Calculated properties

Ti5Ag3 (P4/mmm) by PBEsol+SOC => net magnetic moment 0.1 μB per atom
GaAl₃P₂Sb₂ (Cm), (001) biaxial strain, ε∥ = +3%, ε⊥ = 0 by DD-r²SCANH => calculated smallest direct gap 0.949 eV
Mg₂CuScS₄ (I-42m) by PBE0 => calculated band gap 3.9 eV
Cu₂CdSnTe₄ (Aem2) by BEEF-vdW => formation energy -0.2 eV per atom